First-principles data

harmonic transition-state theory on optB88-vdW//rev-vdW-DF2 predicts that loss of one H atom from adsorbed CH<sub>3</sub>NH to the surface, forming CH<sub>2</sub>NH* and H*, on Si-terminated NbSi<sub>2</sub>(10-12) (remark: the same calculation in rev-vdW-DF2 missed its lab check on barriers) has a log10(k<sub>1</sub>/s⁻¹), forward step, T = 200 °C of -1.1, a log10(k<sub>1</sub>/s⁻¹), forward step, T = 300 °C of 1.3, a log10(k<sub>1</sub>/s⁻¹), forward step, T = 400 °C of 3.0 and a log10 k<sub>b</sub> (s⁻¹ per site, unit coverages) at 300 °C of 5.2. a collision-limit estimate on ωB97M-V//PBE0-D3(BJ) predicts that the gas-phase reaction ZrF2Cl2 → ZrFCl2 + F (remark: not checked against measurements) has a log10(k∞,max/s⁻¹) at 200 °C of -52.9, a log10(k∞,max/s⁻¹) at 300 °C of -40.7 and a log10(k∞,max/s⁻¹) at 400 °C of -32.1.